Simulation summary

Task: estimate the r2SCAN on HSE06 geometries result for Ga on Sn's site next to Ga on Sn's site in rutile SnO2 (P42/mnm) (charge -1, spin 1/2, about Cs symmetry, nucleus: Sn with 6 O at 2.06 to 2.08 Å, 4.68 Å from the atom with the most spin) (remark: the isotropic part lacks core polarization).
Answer: isotropic ¹¹⁹Sn hyperfine coupling constant A_iso 26.2 MHz and anisotropic ¹¹⁹Sn hyperfine coupling constant b (A∥ = a + 2b) 0.59 MHz

Task: estimate the r2SCAN result for a regular Ge-O bond near the interface of HfO2 on Ge(001) (0.0 Å into the Ge from interface 1, the upper (001) face of Ge against HfO2, total charge 0, reaction: Ge-O + H2 → Ge-H + H-O) (remark: one path at one site in one model; the bonds that change differ from those named; an end point may not be fully relaxed; not checked against measurements).
Answer: IS energy referenced to the separated reactants, neutral site and gas-phase H2 0.15 eV, transition-state energy relative to the isolated neutral site and gas-phase H2 1.91 eV and final-state energy, E_FS, with the bare neutral site and H2 in the gas phase as the energy zero 0.32 eV

Task: estimate the HSE06 result for (V_O + N) near the interface of amorphous SiO2 with overlying orthorhombic HfO2(100) (within orthorhombic-phase HfO2 at a distance of 0.7 Å from interface 1) (remark: one site in one model; the defect moves or rebonds away from this site; includes a wider rearrangement of the stack; its depth differs with its charge; this method missed its lab check).
Answer: trap energy above the o-HfO2 valence band maximum, +5/+3 transition 1.80 eV

Q: What does ωB97X-D3(BJ) give for the vapor-phase exchange reaction [Rh(acac)(cod)] + SiCl4 → [Rh(cod)Cl] + SiCl3OC(CH3)(CHC(CH3)(O)) (acac: acetylacetonate, cod: 1,5-cyclooctadiene)?
A: The singlet TS entropy with respect to the isolated reactants (step 1 of 2, 298 K, 1 bar) is -183.5 J/(mol K) and the ZPE contribution to ΔH‡ referenced to infinitely separated reactants (singlet channel, step 1 of 2) is 1.4 kJ/mol.

Q: What does LAK on r2SCAN geometries give for an O atom (bonded to 2 In and 2 Ga; to 2 In and 1 Ga without the defect; 2.48 Å from the defect) at an O vacancy holding one H (charge -1; as H on metal; the missing O was bonded to 3 Ga; nearest metals Ga at 1.9 Å, Ga at 2.1 Å, Ga at 2.4 Å, Ga at 2.7 Å and Ga at 3.4 Å) in a-InGaO (In:Ga = 1:2) (remark: such values missed their lab check; a learned potential made the glass; it may ionize in a larger cell; metals trap two of the electrons, and in HSE06 such forms are almost never as stable as charge +1)?
A: The C_Q (e²qQ/h) of ¹⁷O is -3.85 MHz.

Task: estimate the rev-vdW-DF2//r2SCAN+rVV10 result for the MgO(111) surface after fluorination (13.1 F in bridging sites per nm²) and adsorption of 2.2 HF per nm² (cell area 0.92 nm²).
Answer: change in vacuum level on surface modification, aligned to the potential in the slab interior 0.57 eV

Q: What does rev-vdW-DF2//r2SCAN+rVV10 give for the reaction In(dmae)* + F* + Hdmae(g) → In(dmae)2* + HF(g) (dmae = 2-dimethylaminoethoxide) at a top In atom (originally bonded to 3 O and 3 F) on fluorinated bixbyite In2O3(111), with 3.4 F per nm² (1.78 nm² cell) (remark: not checked against measurements; a state may be metastable; crowded by its periodic images)?
A: The ΔE of ligand uptake is -0.04 eV.

Task: estimate the HISS result for the (Mg_Si + F_O) complex in alpha-quartz silica (P3221, #154) (spin magnetic moments of 0 and 1 μB in charge states +1 and 0, respectively) (remark: it has rearranged away from the named sites).
Answer: configuration coordinate displacement ΔQ for the +1/0 transition 13.60 amu^½ Å and peak atomic displacement for the +1/0 charge-state pair 1.65 angstrom

Q: What does RPBE//r2SCAN+rVV10 give for the etch step (*Cl)2(*O)TiCl2 → the surface without it + TiCl4(g) (TiCl4 leaving; once the site has reacted with 4 HCl) on bare TiO2 anatase (001) (cell area 1.28 nm²) (remark: not checked against measurements; other bonds change too; the surface is metastable, as it has a lower form)?
A: The reaction energy including product desorption is 0.33 eV and the desorption energy of the product molecule is -0.34 eV.

Task: estimate the optB88-vdW//rev-vdW-DF2 result for the reaction SiH3CH3* → CH3* + SiH3* on Si-terminated tetragonal WSi2(112) precovered with 6.4 Br per nm² (A = 1.24 nm²) (remark: the same calculation in rev-vdW-DF2 missed its lab check on clean surfaces' barriers; the surface itself rearranges; the layer has a lower arrangement that the search missed; the layer rearranges into a higher form than its reference, and a lower one may exist; only an estimate, as no saddle converged).
Answer: E_TS − E_IS, with the adsorbed reactant as initial state 2.34 eV

Q: What does harmonic transition-state theory on optB88-vdW//rev-vdW-DF2 give for the reaction RuOF4* → RuF4* + O* on Ru(0001) precovered with 7.9 NH per nm² (1.02 nm² cell) (remark: the same calculation in rev-vdW-DF2 missed its lab check on clean surfaces' barriers; the layer rearranges into a higher form than its reference, and a lower one may exist; may be too fast, as any rise to the separated fragments isn't counted)?
A: The log10 k_f(200 °C) in s⁻¹ is 7.0, the log10 k_f(300 °C) in s⁻¹ is 8.1, the log10 k_f(400 °C) in s⁻¹ is 9.0 and the base-10 logarithm of the reaction probability per incident gas molecule at 300 °C, if not blocked by the layer is 0.0.

Q: What does r2SCAN give for an O atom (bonded to 4 Zn; 2.66 Å from the defect) at interstitial H (charge -1; as a hydroxyl; nearest metals Zn at 2.4 Å, Zn at 2.4 Å, Zn at 2.5 Å, Zn at 2.6 Å and Zn at 2.6 Å) in a-InZnO (In:Zn = 1:5) (remark: such values missed their lab check; a learned potential made the glass; it may ionize in a larger cell; metals trap two of the electrons, and in HSE06 such forms are almost never as stable as charge +1; includes a lasting rearrangement of the glass)?
A: The C_Q (e²qQ/h) of ¹⁷O is -1.69 MHz and the η (EFG) is 0.87.